* bare Mo(110) vs. a-Ta2O5 (4.7 OH/nm²), initial uptake of MoOF4 with no inhibitor, precursor partial pressure 10 Pa: transition-state theory on optB88-vdW//r2SCAN+rVV10 (no better than guessing on published processes) (remark: r2SCAN+rVV10 missed its lab check on sticking probabilities; first steps on ideal surfaces, not a film's selectivity; one patch of a glass that a learned potential made; the slab has a lower form; this approach missed its lab check on selectivity; uptake on Mo(110) may be too high) log10 of the ratio of the uptake rate on Mo(110) to that on Ta2O5 at 250 °C 0.0, log10 of the ratio of the uptake rate on Mo(110) to that on Ta2O5 at 400 °C 0.0, log10 of the ratio of the uptake rate on Mo(110) to that on Ta2O5 at 550 °C 0.0